Calculated properties

r2SCAN+rVV10 gives the (21-30) face of CaAlSbTe (P6_3mc) a surface energy σ of 0.55 J/m².
r2SCAN predicts that Ba3Ta3O10 (C2/m) has a shear elastic modulus of 70 GPa and a Young's modulus E of 178 GPa.
r2SCAN predicts that BaSrLuH7 (C2/c) has a net spin moment of 0.00 μB per atom.
LDA gives the (10-17) surface of AgBi2Te4 (R-3m) a workfunction of 5.03 eV.
r2SCAN+U predicts that Ca3Mo2Si3O12 (Ia-3d) has a heat of formation of -3.04 eV atom⁻¹.
r2SCAN+rVV10 gives EuZnIn12Se7S7 (R3) a volume of 28.4 A^3/atom.
r2SCAN predicts that TlBaSnNbO6 (F-43m) has a net spin moment of 0.00 μB per atom.
r2SCAN predicts that InAlSiS4 (I222) has a ρ_calc of 2.74 g cm⁻³, an energy above the lowest-energy combination of other phases of 14 meV atom⁻¹ and a cohesive energy of 4.10 eV atom⁻¹.
HSE06+D3 gives Cs4Na3CaSbTe3 (C2/m) a volume of 38.0 A^3/atom.
HSE06 predicts that K6Li3Al3Sb2As4 (Ibam) has a theoretical E_gap of 1.99 eV.
r2SCAN predicts that Hf2O(AsO4)2 (C2/m) has a ρ_calc of 5.94 g cm⁻³, an energy above the lowest-energy combination of other phases of -16 meV atom⁻¹ and a cohesive energy of 5.87 eV atom⁻¹.
r2SCAN gives Tl12Ru12O41 (I-4m2) a reaction energy for O2 evolution of 0.75 eV per molecule and a relative mass loss Δm/m0 for the first O2 release step of 0.2 %.
r2SCAN predicts that Ce2N (R-3m) has a volume of 23.5 A^3/atom.
r2SCAN gives RbPaAs2 (R-3m) (elements: metals) an energy cost of the most favourable interchange of two atoms of different species of 4.75 eV.
the study of a defect (r2SCAN, against HSE06's band edges) gives interstitial Ag (Ag(i)) in hafnon (hafnium silicate) a ΔHf of the defect at EF = E_VBM + Eg/2 in its most favorable growth limit of 5.64 eV and a mid-gap formation enthalpy ΔHf of the Ag interstitial (Δμ_Ag = 0 relative to the element) of 5.64 eV.
HSE06 gives Si7O4N2 (P2_1) a theoretical E_gap of 2.40 eV.
r2SCAN predicts that ZnNi4O6 (Cmcm) has a net spin moment of 0.00 μB per atom.
r2SCAN predicts that BaNb2O6 (barium metaniobate) (P-3) has a STH binding energy of 0.75 eV and a single-particle level of the hole polaron measured from the VBM of 2.34 eV.
r2SCAN gives Y4HfN5 (I4/m) a volume of 13.9 A^3/atom.
r2SCAN gives the (10-1) face of Ga(OH)2F (P2_1/c) a surface energy σ of 0.70 J/m².
HSE06 predicts that Ca9In2O12 (P1) has a theoretical E_gap of 4.55 eV.
r2SCAN predicts that the (100) face of Ti3VC3N (I4_132) has a workfunction of 3.73 eV.
r2SCAN gives SrYMgTaO6 (Pc) a ρ_calc of 6.49 g cm⁻³, an energy above the lowest-energy combination of other phases of 24 meV atom⁻¹ and a cohesive energy of 6.66 eV atom⁻¹.
r2SCAN gives CsNi20N4 (Cmmm) a heat of formation of 0.05 eV atom⁻¹.